Simulation summary

Task: estimate the rev-vdW-DF2 result for the reaction SiH3CH3* → CH3* + SiH3* on Si-terminated IrSi(011) (axes b < a < c) precovered with 4.4 PF3 per nm² (slab area 1.57 × 10⁻¹⁴ cm² per cell) (remark: not checked against measurements; an adsorbed state may be short-lived).
Answer: reaction energy for separately adsorbed reactants and products -0.51 eV